Computed values

| Formula | System | Functional | Distance from the Mn atom to its nearest neighbour, Ge (charge 0) [Å] | Displacement of the Mn atom from the lattice site (charge 0) [Å] | Distance from the Mn atom to its nearest neighbour, Ge (charge -1) [Å] | Displacement of the Mn atom from the lattice site (charge -1) [Å] |
|---|---|---|---|---|---|---|
| germanium | manganese on a lattice site (Mn_Ge) | r2SCAN | 2.44 | 0.07 | 2.42 | 0.09 |